{"formula": "Nb self-diffusion along the Σ3 (111)[1-10] symmetric tilt grain boundary in bcc Nb", "xc": "r2SCAN meta-GGA", "remark": "this method missed its lab check; the interface's composition is only metastable; a lower structure of the clean boundary exists", "v_Nb migration energy, [1-10] direction [eV]": 0.25, "v_Nb migration energy, [11-2] direction [eV]": 0.25, "diffusion barrier of the Nb self-interstitial along [1-10] [eV]": 1.12, "diffusion barrier of the Nb self-interstitial along [11-2] [eV]": 1.14}
{"formula": "α-cristobalite SiO2(101) with 4.9 single silanols per nm²", "case": "band of the bend of CH bonded to two C and Hf (mixed with the C-C stretch of CH bonded to two C and Hf; umbrella of CH3 bonded to N; the highest in wavenumber of 6 such; 3 modes per cell) at the reacting site before the step O-Hf(C5H5)(NMe2)(OH)* + H2O → O-Hf(C5H5)(OH)2* + HNMe2 (earlier: HfCp(NMe2)3 binds at O-H and loses NMe2 as HNMe2, then H2O replaces the grafted group's NMe2 with OH, releasing HNMe2), 1.6 nm² cell", "xc": "rev-vdW-DF2", "remark": "not checked against measurements", "IR intensity per cell with the field normal to the surface [km/mol]": 3.6}
{"formula": "amorphous Ga-Zn oxide (Ga:Zn = 1:5)", "case": "Zn atom (bonded to 4 O; 3.39 Å from the defect) at interstitial H (charge -1; as a hydroxyl; nearest metals Zn at 2.4 Å, Zn at 2.5 Å, Zn at 2.5 Å, Zn at 2.8 Å and Zn at 3.1 Å)", "xc": "r2SCAN meta-GGA", "remark": "such values missed their lab check; a learned potential made the glass; it may ionize in a larger cell; metals trap two of the electrons, and in HSE06 such forms are almost never as stable as charge +1", "C_Q (e²qQ/h) of ⁶⁷Zn [MHz]": -17.3, "electric field gradient asymmetry parameter": 0.78}
{"formula": "non-polar orthorhombic (Pbcn) HfO2 with N on 3.12% of the anion sites and compensating vacancies on 1.56% of the O sites", "case": "pseudomorphic to the polar phase's (001) plane biaxially strained by -2%, adopting its own minimum-energy orientation, Hf32O61N2 cell", "xc": "r2SCAN+rVV10", "mean net Bader charge of Hf [e]": 2.71, "mean net Bader charge of O [e]": -1.37, "mean net Bader charge of N [e]": -1.68}
{"formula": "theta-Al2O3", "case": "magnesium–hydrogen complex (Mg_Al–H_i), charge 0, C1 symmetry, local vibrational mode: the highest of 2, mainly a stretch of O-H", "xc": "RPBE at r2SCAN's lattice", "remark": "rough, as the stretch pulls hard on its neighbours", "harmonic wavenumber ν̃ [cm⁻¹]": 3101}
{"formula": "aqueous [Pt(C2O4)(OH)2(H2O)2]", "case": "octahedral, singlet, ligand bound by 2 carboxyl O; ligand, in any protonation state: oxalate", "xc": "B3LYP-D4/C-PCM with 12 explicit outer waters", "mean Pt–O_carboxyl distance [Å]": 2.016, "mean Pt–OH bond distance [Å]": 1.994, "mean platinum–oxygen distance for inner-sphere water ligands [Å]": 2.052, "hydrogen-bond number NHB (donor: solute, acceptor: outer waters)": 6, "number of hydrogen bonds accepted from outer-sphere water molecules": 5}
{"formula": "a-In-Zn-O (cation ratio In:Zn = 1:2)", "case": "O atom (bonded to 1 In and 3 Zn; 3.58 Å from the defect) at an O vacancy holding one H (charge +1; as H on metal; the missing O was bonded to 1 In and 3 Zn; nearest metals Zn at 1.9 Å, Zn at 2.0 Å, In at 2.3 Å, Zn at 2.6 Å and Zn at 3.4 Å)", "xc": "LAK on r2SCAN geometries", "remark": "such values missed their lab check; a learned potential made the glass", "nuclear quadrupole coupling constant C_Q of ¹⁷O [MHz]": -2.84}
{"formula": "an intermediate of the gas-phase ligand exchange TaH2I3 + BH3 → TaH3I2 + BH2I", "case": "singlet, with both the old and the new bonds", "xc": "PW6B95-D3(BJ)//ωB97X-D3(BJ)", "remark": "not checked against measurements", "enthalpy at 298 K with respect to the infinitely separated reactants [kJ mol⁻¹]": -113.8}
{"formula": "a-In-Ga-O (cation ratio In:Ga = 3:1)", "case": "O atom (bonded to 4 In; 3.76 Å from the defect) at interstitial H (charge +1; as a hydroxyl; nearest metals Ga at 2.5 Å, In at 2.6 Å, In at 2.9 Å, In at 3.0 Å and In at 3.1 Å)", "xc": "LAK on r2SCAN geometries", "remark": "such values missed their lab check; a learned potential made the glass; the sign means little, as η is near 1", "nuclear quadrupole coupling constant C_Q of ¹⁷O [MHz]": -1.82}
{"formula": "ordered AlSb0.75As0.25", "sg": "P-43m", "case": "bromine-on-antimony substitution (Br_Sb), chemically ordered alloy", "xc": "HSE06 hybrid DFT", "max. stable charge state q [e]": 2, "q_min (lowest stable charge state) [e]": 0.00}
{"formula": "Si(NH2)2(OH)-NH2 + NH4⁺/HF2⁻ reaction in water (Si–N cleavage, silicon nitride cluster model)", "case": "associative mechanism, 3 additional explicit waters, preformed etchant complex at 1 mol/L", "xc": "ωB97M-V/C-PCM//B3LYP-D4", "remark": "this method missed its lab check", "relative Gibbs energy of the pre-reactive complex (25 °C, separated reactants as zero) [kJ mol⁻¹]": 4.1, "relative Gibbs energy of TS1 (Si-F formation, 25 °C, separated reactants taken as zero) [kJ mol⁻¹]": 26.9, "relative Gibbs energy of the intermediate adduct (25 °C, separated reactants taken as zero) [kJ mol⁻¹]": -26.0, "Gibbs energy of the Si–N cleavage transition state (TS2) at 25 °C measured from the reactants at infinite separation [kJ mol⁻¹]": -18.7, "Gibbs free energy of the product complex relative to the separated reactants at 25 °C [kJ mol⁻¹]": -97.4}
{"formula": "amorphous Si40O70 (SiOₓ, x = 1.75)", "case": "reaction Si-Si + H2 → Si-H + H-Si of one molecule with one Si-Si bond, one typical site, d(Si–Si) = 2.35 Å, attacked Si bound to 3 O + 1 Si, leaving Si to 3 O + 1 Si, ∠(attacked–leaving–neighbor) = 105°, 112°, 116°", "xc": "r2SCAN+rVV10", "remark": "this method missed its lab check on reaction energies; the glass is a bond-switching model", "overall reaction energy from the free gas molecule and guest-free glass to the product (negative if downhill) [eV]": 0.10}